First-principles data

Task: estimate the r2SCAN+U result for fresnoite-type V3Rb2O8.
Answer: vibrational Helmholtz energy A_vib at 50 K 67 meV per atom, vibrational Helmholtz energy A_vib at 100 K 63 meV per atom, vibrational Helmholtz energy A_vib at 200 K 49 meV per atom, vibrational Helmholtz energy A_vib at 298 K 27 meV per atom, vibrational Helmholtz energy A_vib at 600 K -77 meV per atom and vibrational Helmholtz energy A_vib at 1000 K -268 meV per atom

Q: What does r2SCAN+U give for bismuth nickelate (space group R3)?
A: The vibrational Helmholtz energy A_vib at 50 K is 55 meV per atom, the vibrational Helmholtz energy A_vib at 100 K is 53 meV per atom, the vibrational Helmholtz energy A_vib at 200 K is 42 meV per atom, the vibrational Helmholtz energy A_vib at 298 K is 23 meV per atom, the vibrational Helmholtz energy A_vib at 600 K is -74 meV per atom and the vibrational Helmholtz energy A_vib at 1000 K is -259 meV per atom.

Task: estimate the r²SCAN result for half-Heusler NiTbSb.
Answer: vibrational Helmholtz energy A_vib at 50 K 25 meV per atom, vibrational Helmholtz energy A_vib at 100 K 21 meV per atom, vibrational Helmholtz energy A_vib at 200 K -1 meV per atom, vibrational Helmholtz energy A_vib at 298 K -34 meV per atom, vibrational Helmholtz energy A_vib at 600 K -179 meV per atom and vibrational Helmholtz energy A_vib at 1000 K -431 meV per atom

Q: What does r2SCAN+rVV10 give for Cd2Sn2Sb3As (space group C2)?
A: The vibrational Helmholtz energy A_vib at 50 K is 21 meV per atom, the vibrational Helmholtz energy A_vib at 100 K is 13 meV per atom, the vibrational Helmholtz energy A_vib at 200 K is -15 meV per atom, the vibrational Helmholtz energy A_vib at 298 K is -55 meV per atom, the vibrational Helmholtz energy A_vib at 600 K is -221 meV per atom and the vibrational Helmholtz energy A_vib at 1000 K is -501 meV per atom.

Task: estimate the r²SCAN result for CaMgPt (space group Pnma).
Answer: vibrational Helmholtz energy A_vib at 50 K 29 meV per atom, vibrational Helmholtz energy A_vib at 100 K 24 meV per atom, vibrational Helmholtz energy A_vib at 200 K 3 meV per atom, vibrational Helmholtz energy A_vib at 298 K -29 meV per atom, vibrational Helmholtz energy A_vib at 600 K -171 meV per atom and vibrational Helmholtz energy A_vib at 1000 K -418 meV per atom

Q: What does r²SCAN give for TiCr2AlC2 (space group P63/mmc)?
A: The vibrational Helmholtz energy A_vib at 50 K is 73 meV per atom, the vibrational Helmholtz energy A_vib at 100 K is 72 meV per atom, the vibrational Helmholtz energy A_vib at 200 K is 66 meV per atom, the vibrational Helmholtz energy A_vib at 298 K is 53 meV per atom, the vibrational Helmholtz energy A_vib at 600 K is -22 meV per atom and the vibrational Helmholtz energy A_vib at 1000 K is -176 meV per atom.

Q: What does r2SCAN+U give for MoTa2Ba3O9 (space group P-3m1)?
A: The vibrational Helmholtz energy A_vib at 50 K is 56 meV per atom, the vibrational Helmholtz energy A_vib at 100 K is 54 meV per atom, the vibrational Helmholtz energy A_vib at 200 K is 42 meV per atom, the vibrational Helmholtz energy A_vib at 298 K is 22 meV per atom, the vibrational Helmholtz energy A_vib at 600 K is -78 meV per atom and the vibrational Helmholtz energy A_vib at 1000 K is -266 meV per atom.

Task: estimate the r2SCAN+rVV10 result for HfP2S8 (space group P-4n2).
Answer: vibrational Helmholtz energy A_vib at 50 K 49 meV per atom, vibrational Helmholtz energy A_vib at 100 K 46 meV per atom, vibrational Helmholtz energy A_vib at 200 K 32 meV per atom, vibrational Helmholtz energy A_vib at 298 K 8 meV per atom, vibrational Helmholtz energy A_vib at 600 K -103 meV per atom and vibrational Helmholtz energy A_vib at 1000 K -309 meV per atom

Q: What does r²SCAN give for BiZn2SbO6 (space group R3)?
A: The vibrational Helmholtz energy A_vib at 50 K is 59 meV per atom, the vibrational Helmholtz energy A_vib at 100 K is 56 meV per atom, the vibrational Helmholtz energy A_vib at 200 K is 44 meV per atom, the vibrational Helmholtz energy A_vib at 298 K is 24 meV per atom, the vibrational Helmholtz energy A_vib at 600 K is -76 meV per atom and the vibrational Helmholtz energy A_vib at 1000 K is -264 meV per atom.

Task: estimate the r2SCAN+rVV10 result for Na2PbI4 (space group Cmmm).
Answer: vibrational Helmholtz energy A_vib at 50 K 13 meV per atom, vibrational Helmholtz energy A_vib at 100 K 3 meV per atom, vibrational Helmholtz energy A_vib at 200 K -33 meV per atom, vibrational Helmholtz energy A_vib at 298 K -80 meV per atom, vibrational Helmholtz energy A_vib at 600 K -271 meV per atom and vibrational Helmholtz energy A_vib at 1000 K -584 meV per atom

Q: What does r²SCAN give for IrCoMnSi (space group F-43m)?
A: The vibrational Helmholtz energy A_vib at 50 K is 41 meV per atom, the vibrational Helmholtz energy A_vib at 100 K is 39 meV per atom, the vibrational Helmholtz energy A_vib at 200 K is 26 meV per atom, the vibrational Helmholtz energy A_vib at 298 K is 3 meV per atom, the vibrational Helmholtz energy A_vib at 600 K is -109 meV per atom and the vibrational Helmholtz energy A_vib at 1000 K is -317 meV per atom.

Task: estimate the r2SCAN+U result for CoMgSiO4 (space group Pnma).
Answer: vibrational Helmholtz energy A_vib at 50 K 82 meV per atom, vibrational Helmholtz energy A_vib at 100 K 82 meV per atom, vibrational Helmholtz energy A_vib at 200 K 75 meV per atom, vibrational Helmholtz energy A_vib at 298 K 63 meV per atom, vibrational Helmholtz energy A_vib at 600 K -8 meV per atom and vibrational Helmholtz energy A_vib at 1000 K -155 meV per atom